crystal, symmetry, case, functional, result
trigonal Sc4InAlN6, P3m1, "oxygen-for-nitrogen substitution (site 1 of 6), 1 in 24", r²SCAN, a 3.157 Å; c-axis lattice parameter 15.36 Å; mean distance between the dopant and its 6 nearest neighbours 2.274 Å; lattice volume change on a per-atom basis -0.212 %
ZrTiN2, P4mm, "C substituting for N (site 1 of 8), 12.5% C", r²SCAN, a 3.157 Å; c-axis lattice parameter 17.72 Å; mean distance between the dopant and its 6 nearest neighbours 2.248 Å; lattice volume change on a per-atom basis 0.992 %
ScZrN2, R-3m, "O substituting for N, 1 in 14", r²SCAN, a 3.208 Å; c-axis lattice parameter 15.75 Å; mean distance between the dopant and its 6 nearest neighbours 2.320 Å; lattice volume change on a per-atom basis -0.115 %
defect chalcopyrite MnGa2Se4, -, "silver-for-manganese substitution, 1 in 5", r²SCAN, a 5.724 Å; c-axis lattice parameter 10.77 Å; mean distance between the dopant and its 4 nearest neighbours 2.614 Å; lattice volume change on a per-atom basis 0.117 %